Compound & Space group & Case & Method & Result \\
\hline
S2 Ti1 V1 & P-3m1, #164 & - & r2SCAN & shear modulus 71 GPa; Young's modulus 171 GPa \\
Cu1 Mn3 Na1 Se4 & P-43m, #215 & - & r2SCAN & magnetisation with spins free to turn 0.00 T; net moment per magnetic atom with spins free to turn 0.00 μB \\
Se2 Ti1 & R-3m, #166 & - & r2SCAN+rVV10 & shear modulus 17 GPa; Young's modulus 44 GPa \\
O5 Sc4(130) slab & I4/m, #87 & - & r2SCAN & surface energy 1.12 J/m² \\
Ni1 Si9 & Cmcm, #63 & - & r2SCAN & magnetic moment 0.00 μB per atom \\
Ge1 Mg1 Mn3 Se2 & P4/nmm, #129 & - & r2SCAN & shear modulus 17 GPa; Young's modulus 40 GPa \\
La3 Si5 Y2 & Cmcm, #63 & - & r2SCAN & formation energy -0.82 eV per atom \\
TaCr2AlC2 & P63/mmc & double counting: fixed, bands: r2scan, kelvin: 600 & r2SCAN+DMFT at 600 K with a fixed double counting, paramagnetic & paramagnet's gap by DMFT 0.0 eV; paramagnet's largest lasting local moment along one axis by DMFT 0.58 μB; largest instantaneous local moment along one axis by DMFT 2.02 μB \\
MgGe(BO3)2 & R-3 & - & HSE06 & computed band gap 6.60 eV \\
Bi1 Cr1 Ti5 V1 & R3m, #160 & - & r2SCAN & shear modulus 51 GPa; Young's modulus 132 GPa \\
Ba1 Bi1 Cu1 F7 & P2/c, #13 & - & r2SCAN & largest atomic moment 0.76 μB; magnetisation 0.00 T; lead of parallel spins over the best other order -22.4 meV per magnetic atom \\
Ca5 Ge6 O28 Si1 Te1 Zr3 & P1, #1 & - & r2SCAN & electronic permittivity by r2SCAN 4.05 \\